Calculated properties

| formula | symmetry | case | theory | remark | result |
|---|---|---|---|---|---|
| Bi₂CdGe | I4̄2d | - | r2SCAN+rVV10 | with most of the surface rearranged | elongation of the equilibrium shape 1; flatness of the equilibrium shape 1.07; share of the equilibrium shape on its main form of face 32 %; mean surface energy of the equilibrium shape 0.46 J/m²; formation energy of a 5 nm particle 0.290 eV per atom; sphericity of the equilibrium shape 0.97 |
| Mg₂Na₃S₆Sb | C2/m | (111) surface plane | r²SCAN | - | surface energy 0.55 J/m² |
| Ga₂O₉Y₄ | P2₁/c | - | r²SCAN | - | depth of the self-trapped hole's level 2.24 eV; hole self-trapping energy 0.834 eV |
| AgCs₂Se₄Ta | Fddd | (011) surface plane | r²SCAN | - | surface energy 0.13 J/m² |
| Al₂La₃O₇ | I4/mmm | - | r²SCAN | - | density 6.73 g/cm³; energy above competing phases 63 meV/atom; cohesive energy 6.72 eV/atom; states at Fermi level 0.19 per eV per atom |
| AlInO₄Zn | R3m | (101̄4) surface plane | r²SCAN | - | surface energy 1.39 J/m² |
| Na5BrCl4 | R-3m | - | r²SCAN | - | density 2.44 g/cm³; energy above competing phases 4 meV/atom; cohesive energy 3.23 eV/atom |
| AlCdSSb | Pca2₁ | - | r2SCAN+rVV10 | - | volume 26.7 Å³ per atom |
| NiAs-type BiNi | - | - | r2SCAN+rVV10 | - | bulk modulus 107 GPa |
| SeTe₃Zn₄ | P4̄3m | Ag interstitial | r2SCAN+rVV10 | may include the filling of a band | binding energy of one added Ag atom -2.25 eV |
| Ag₂Ga₂S₃Se | C2 | - | r²SCAN | - | computed band gap 1.37 eV |
| Ba₈LuO₃₂Sr₂₃ | P4/mmm | - | r²SCAN | - | bulk modulus 89 GPa |